Calculated properties

LDA run on AgCCa2Ni [P4/mmm, tetragonal] (remark: doubtful: it includes the strain energy of another functional's geometry) finished: E_f = -0.17 eV per atom
GGA-PBEsol run on LiO3Ru [C2/m, monoclinic] finished: E_f = -1.36 eV per atom
GGA-PBEsol run on AcO6OsRb2 [Fm-3m, cubic] finished: E_f = -1.93 eV per atom
GGA-PBEsol run on Sb2O3 (antimony trioxide) [P21/c, monoclinic] finished: E_f = -1.37 eV per atom [measured: Sb2O3 (phase not stated): formation enthalpy -708.8 kJ/mol (298 K)]
GGA-PBEsol run on Al2GeSe [I-42d] finished: E_f = -0.31 eV per atom
r²SCAN run on BrMgSbSe2 [C2/m, monoclinic] finished: E_f = -0.99 eV per atom
r²SCAN run on Cu4SiGeS6 [P1] finished: E_f = -0.49 eV per atom
LDA run on ZrCl4 [P2/c] (remark: doubtful: it includes the strain energy of another functional's geometry) finished: E_f = -2.03 eV per atom [measured: formation enthalpy -980.5 kJ/mol (single crystal, 298 K)]
GGA-PBEsol run on SiSnZr3 [Cmmm, orthorhombic] finished: E_f = -0.76 eV per atom
LDA run on Hg2MgS3 [Cmc21, orthorhombic] finished: E_f = -0.66 eV per atom
SevenNet-l3i5 (machine-learned potential) run on Ca5Mg4Sr [P4/mmm, tetragonal] finished: E_f = -0.05 eV per atom
r²SCAN+D3(BJ)-ATM run on MoReS4 [Pm, monoclinic] finished: E_f = -0.78 eV per atom
r²SCAN+D3(BJ)+SOC run on Bi4Sc5Sn [I4/m, tetragonal] (remark: doubtful: it includes the strain energy of another functional's geometry) finished: E_f = -0.79 eV per atom
RPA@r²SCAN run on Cr3Ge2Mo3 [R32, rhombohedral] finished: E_f = -0.13 eV per atom
SCAN run on PbZrO3 (lead zirconate) [R-3c, rhombohedral] (remark: doubtful: it includes the strain energy of another functional's geometry) finished: E_f = -2.78 eV per atom
r²SCAN run on BaCa2Cu2N2Sr [Amm2, orthorhombic] finished: E_f = -0.49 eV per atom